ordered In0.5Ga0.5Se (space group P3m1, No. 156), point defect Sn_Ga (site 2 of 4), x_Sn = 8.33% | PBE+D3(BJ) | calculated gap between filled and empty levels: 0.000 eV
C2GeSi2Sn (space group P3m1, No. 156), neutral point defect V_Ge, vs. pure elements, 24 atoms/cell | PW91 (remark: doubtful: it includes the strain energy of another functional's geometry) | formation energy: 0.2 eV
Al2As3Ga2P (space group P3m1, No. 156), neutral point defect P_i, vs. pure elements, 32 atoms/cell | GGA-PBE | formation energy: 2.5 eV
1T-hafnium(IV) selenide (space group P-3m1, No. 164), 2D slab, 1 monolayer | rev-vdW-DF2 | ionization potential: 5.6 eV
AlInO3(10-10) surface (space group P6_3/mmc, No. 194), 8.5 Å slab | SevenNet-0 (machine-learned potential) | surface energy: 0.8 J/m²
GeSiTi(100) surface (space group Fdd2, No. 43), 6.1 Å slab | GGA-PBEsol | work function: 4.1 eV
ScGe (scandium monogermanide) (space group Cmcm, No. 63), (001) surface, 11.2 Å slab | GGA-PBE | work function: 3.7 eV
Ta2CN (space group Imm2), (100) surface, 4.5 Å film | PET-MAD-S 1.6 (machine-learned potential) | surface energy: 3.4 J/m²
InGaS2 (space group P63mc), sheet, 3 layers | HSE06+D3(BJ) | calculated smallest direct gap: 2.055 eV
ordered Zr0.5Ti0.5N (space group R-3m, No. 166), neutral point defect Zr_Ti, 32-atom supercell | GGA-PBE | mean outward shift of the defect site's first shell of neighbours: 0.057 Å | largest shift of a host atom: 0.064 Å
Al4Li9(110) surface (space group P-1, No. 2), 4.3 Å slab | GGA-PBE | calculated band gap: 0.0 eV
B1 lanthanum monoarsenide | GGA-PBE | formation energy: -1.6 eV per atom [observed: formation enthalpy = -73 kcal/mol (NaCl structure)]
CdPt2Sn(11-20) surface (space group P-6m2, No. 187), 6.2 Å slab | GGA-PBE | surface energy: 0.9 J/m²
BiClMnS2 (space group C2/m, No. 12), neutral point defect S_Cl, vs. pure elements, 30 atoms/cell | GGA-PBEsol | formation energy: 0.9 eV
MoSTe (space group Cm), sheet, 1 layer | PBE+D2 | ionization potential: 5.1 eV
Sn2SSe3, sheet | GGA-PBEsol (remark: doubtful) | ionization potential: 6.1 eV